With SevenNet-l3i5 (machine-learned potential), we obtain for cubic SmIr₃B in Pm3̄m a volume of 15.6 Å³/atom.

With PBEsol, we obtain for YIn3AlN5 in R3m (remark: without LO-TO splitting) a top optical phonon of 744 cm-1.